When Au2Mn4CN [P-3m1] is calculated with r2SCAN, the Bader partial charge averaged over Mn sites is 1.12 e, the Bader partial charge averaged over Au sites is -0.68 e, the Bader partial charge averaged over C sites is -1.49 e and the Bader partial charge averaged over N sites is -1.62 e. When ZnAuAgZr [F-43m] is calculated with r2SCAN, the Bader partial charge averaged over Zr sites is 1.70 e, the Bader partial charge averaged over Ag sites is -0.59 e, the Bader partial charge averaged over Au sites is -1.31 e and the Bader partial charge averaged over Zn sites is 0.21 e.